Simulation summary

W (tungsten), ε_biax = +1% in the (001) plane by DFT (PBE) -> D(E) averaged from about 0.2 eV below to about 0.2 eV above E_F 0.443 states/eV per atom, avg. Fermi velocity v_F 7.926 10⁵ m/s, average in-plane stress (tensile positive) 5.265 GPa
Ta2TiVB4 in P2/m, on the lattice of Ta2TiVC4 by DFT (PBEsol) -> D(E) averaged from about 0.2 eV below to about 0.2 eV above E_F 0.251 states/eV per atom